Simulation summary

AsH3 adsorbed on bare NiSi(010), in the setting Pnma, whose b is the shortest axis (coverage 0.89 per nm², intact) was studied in vdW-DF2 (remark: the thin slab distorts; the surface is metastable, as it has a lower form; at best metastable, as a reacted form is lower in r2SCAN+rVV10), where its shortest bond from adsorbate As to surface Ni equals 2.51 Å. AsH3 adsorbed on bare NiAl(110) (coverage 1.08 per nm², intact) was studied in vdW-DF2 (remark: at best metastable, as a reacted form is lower in r2SCAN+rVV10), where its shortest bond from adsorbate As to surface Ni equals 2.51 Å.